{"compound": "Al₄As₃Sb", "space_group": "#38", "method": "PET-OMat-S (machine-learned potential)", "volume [Å³ per atom]": 25.2}
{"compound": "Al₂AsSb", "space_group": "#160", "method": "PBEsol", "remark": "without LO-TO splitting", "highest zone-center phonon frequency [cm⁻¹]": 362}
{"compound": "PtCs₂Cl₃I₃", "space_group": "#160", "method": "HSE06@PBE", "theoretical band gap [eV]": 2.04}
{"compound": "Nd3Fe3Si8", "space_group": "Immm", "method": "PBE", "lattice constant a [Å]": 4.028, "lattice constant b [Å]": 9.797, "lattice constant c [Å]": 11.64}
{"compound": "Al₃InAs₄", "space_group": "#8", "method": "PBEsol", "lattice constant a [Å]": 13.55, "lattice constant b [Å]": 4.087, "lattice constant c [Å]": 7.076, "density [g/cm³]": 4.265, "mean distance to the nearest neighbour [Å]": 2.473, "β of the conventional cell [°]": 100.0}
{"compound": "Re₂S₃Te", "space_group": "#156", "system": "keeping the W₂S₃Te lattice", "method": "vdW-DF-C09", "net magnetic moment [μB per atom]": 0.00}
{"compound": "Li₅NCl₂", "space_group": "#166", "system": "+1.5% [11̄00] uniaxial strain, lateral dimensions fixed", "method": "r2SCAN", "lowest optical phonon at the zone centre (negative if imaginary) [cm⁻¹]": 101.3, "mean electronic relative permittivity": 3.374, "long-wavelength refractive index (mean over directions)": 1.837}
{"compound": "Au₂ClBr", "space_group": "#109", "method": "PBE+D3(BJ)", "mean electron effective mass [electron masses]": 0.78}